{"formula": "3C-silicon carbide", "case": "iridium-for-silicon substitution, 3C polytype, charge 0, spin 1/2, about Cs symmetry, nucleus: Si with 4 C at 1.88 to 1.91 Å, 3.1 Å from the atom with the most spin", "xc": "HSE06", "remark": "probably depends on the cell's size; the isotropic part lacks core polarization", "isotropic hyperfine interaction with the ²⁹Si nucleus [MHz]": -10.7, "A_dip(²⁹Si) (A∥ = A_iso + 2A_dip) [MHz]": -0.75}